amorphous In-Ga-Zn oxide (In:Ga:Zn = 5:1:6), O atom (neighbours Zn at 2.00 Å (which has 4 O), In at 2.10 Å (5 O), In at 2.11 Å (6 O), Zn at 2.13 Å (4 O); 2.59 Å from the defect) at an O vacancy (charge 0; the missing O was bonded to 2 In and 2 Zn; nearest metals In at 1.4 Å, Zn at 2.2 Å, Zn at 2.6 Å, Zn at 2.6 Å and In at 2.7 Å)
functional: r2SCAN ΔSCF
remark: not checked against measurements; a learned potential made the glass
core-level O 1s binding-energy shift (relative to its element's mean in the defect-free film): 0.29 eV